{"formula": "BaYRe₄P₄", "sg": "#123", "case": "at a pressure of 3 GPa", "xc": "HSE12s", "elastic constant C33 [GPa]": 163.8, "elastic constant C44 [GPa]": 49.47, "Poisson's ratio (Voigt–Reuss–Hill average)": 0.360, "longitudinal sound speed in the polycrystalline material [km/s]": 4.362, "speed of sound (shear waves, polycrystal) [km/s]": 2.042, "Debye temperature from elastic constants [K]": 261.8}